Computed values

At the MS-B86bl level, Ta2CSb2 [R-3m] (remark: doubtful: it includes the strain energy of another functional's geometry) shows a formation enthalpy of -0.32 eV atom⁻¹.